When AgCuIn₂SSe₃ in No. 1 is calculated with rev-vdW-DF2 (remark: doubtful: it includes the strain energy of another functional's geometry), the energy of mixing ΔE_mix (reference states: AgCuIn₂Se₄ and AgCuIn₂S₄, both in space group I4̄) is 1.299 meV atom⁻¹.